First-principles data

transition-state theory with Eckart tunneling on CCSD(T)//ωB97X-D3(BJ) run on abstraction MoOCl3(g) + SiCl3(g) → MoOCl2(g) + SiCl4(g) (remark: not checked against measurements; overstated, as the saddle lies below the reactants; its basis overbinds saddles with such heavy atoms, so the barrier is probably too low) finished: log10 k at 100 °C (high-pressure limit, k in cm³ molecule⁻¹ s⁻¹) = -10.5, log10 k at 200 °C (high-pressure limit, k in cm³ molecule⁻¹ s⁻¹) = -11.6, log10 k at 300 °C (high-pressure limit, k in cm³ molecule⁻¹ s⁻¹) = -12.4, log10 k at 400 °C (high-pressure limit, k in cm³ molecule⁻¹ s⁻¹) = -12.9
DD-PBE0 run on H interstitial in an amorphous In-Sn mixed oxide (In:Sn = 9:1 by moles of metal), EF at CBM, ½H2 as reference state, 153-atom structure no. 6 (remark: a learned potential made the glass; not checked against measurements) finished: defect formation energy at the lowest-energy site, q = +1 = -1.61 eV, minimum E_form over sites (q = -1, non-hydride structures omitted at q = -1) = 0.98 eV
HSE06 run on monoclinic hafnium(IV) oxide, (Ca_Hf + N_O) complex, ground-state configuration in each charge state (remark: the supercell may bias an open shell's anisotropy; not checked against measurements) finished: strain derivative of the defect formation energy, dE_f/dε, for biaxial tension in the (001) plane, q = +1, EF at the VBM = -174 meV/%, strain derivative of the defect formation energy under uniaxial tension along [100], charge state +1, Fermi level at the VBM = -76 meV/%
transition-state theory on RPBE with r²SCAN+rVV10's prefactor run on stepped Mo(110) surface with a single Bi adatom at a close-packed step (remark: the same calculation in r2SCAN+rVV10 missed its lab check on barriers) finished: step-down hop rate per path at 25 °C = 2.1 s⁻¹, step-down hop rate per path at 100 °C = 500 s⁻¹, step-down hop rate per path at 250 °C = 250000 s⁻¹, step-down hop rate per path at 400 °C = 7.7e+06 s⁻¹
PBE0-D3(BJ) on r²SCAN+rVV10 geometries run on amorphous Y2O3, reaction Y-O + H2 → Y-H + H-O of one molecule with one Y-O bond, at one 2.29 Å bond picked for a low transition state, with the attacked Y bonded to 6 O, and the leaving O to 3 Y at angles of 104° and 151° to the bond (remark: barely checked against measurements; a learned potential made the glass; probably about 0.2 eV too low, to judge by coupled cluster on molecules; the search is unsure in glasses with a metal; includes the molecule's move from another atom, where it may react more easily; next to no barrier is left with zero-point energy; the attacked bond doesn't fully break) finished: barrier height from the molecule's lowest-energy configuration adjacent to the bond = 0.04 eV
r²SCAN run on Si on W's site in amorphous W39Si23N38, mean over sites (remark: not checked against measurements; a learned potential made the glass; only 2 sites gave a value; sites were chosen for an easy hop of the host's atom) finished: E_bind to an adjacent W vacancy (> 0 for attraction) = 0.13 eV, activation energy offset from tungsten self-diffusion by vacancy hopping (migration energy difference minus vacancy binding energy) = -0.67 eV
ωB97M-V/SMD//B3LYP-D4 run on the first transition state in the aqueous cleavage of the Si-N bond of Si(NH2)3-NH2 (a cluster model of silicon nitride) by F⁻, 1 further explicit water, etchant at 1 mol/L, associative path; at this point: Si-F forms finished: Wiberg index of the scissile Si–N bond to the leaving group = 0.76, IAO partial charge of the central Si = 1.72 e, leaving N atom charge (IAO) = -1.06 e, Wiberg bond order (WBO) of the forming silicon–fluorine bond = 0.19
ωB97X-D3(BJ) run on gas-phase formation of WH2(O)F2 and BH2F from WH(O)F3 and BH3 via ligand exchange finished: relative entropy ΔS of the singlet TS in step 2 of 2 at 298 K and 1 bar (separated reactants as zero) = -122.6 J/(mol K), ZPE contribution to ΔH‡ referenced to infinitely separated reactants (singlet channel, step 2 of 2) = 8.0 kJ/mol
r²SCAN-D4//ωB97X-D3(BJ) run on the gas-phase ion-pair formation e⁻ + BMe3(NHMe2) → BMe2(NHMe2)⁺ + CH3⁻ + e⁻ (remark: not checked against measurements) finished: 0 K thermochemical threshold energy = 8.22 eV
rev-vdW-DF2 run on adsorbed CH3 on RhAl(110) (mixed Al/Rh termination, CH2CHCH2 precoverage 3.0 nm⁻²), surface cell area 1.01 nm² (remark: this method missed its lab check on clean surfaces) finished: Ead (negative = bound) = -1.86 eV, ΔΔE_ads vs. clean surface (positive = weaker binding) = 0.07 eV
rev-vdW-DF2 run on SiH2CH3 adsorbed on silicon-terminated RhSi(011) with the MnP structure (lattice axes b < a < c) and a precoverage of 20.2 Rh per nm², surface cell area 1.58 nm² finished: Bader net charge Q_ads = 0.60 e, work function shift upon adsorption = -0.23 eV, harmonic ν_max of the adsorbate = 3030 cm^-1
transition-state theory with Eckart tunneling on ωB97M-V//ωB97X-D3(BJ) run on the gas-phase ligand exchange Ti(CH3)I3 + Al(CH3)3 → Ti(CH3)2I2 + Al(CH3)2I (remark: not checked against measurements; a lower saddle may exist; overstated, as the saddle lies below the reactants) finished: high-pressure-limit log₁₀(reaction efficiency per collision) at 100 °C = -5.3, high-pressure-limit log₁₀(reaction efficiency per collision) at 200 °C = -5.4, high-pressure-limit log₁₀(reaction efficiency per collision) at 300 °C = -5.4, high-pressure-limit log₁₀(reaction efficiency per collision) at 400 °C = -5.4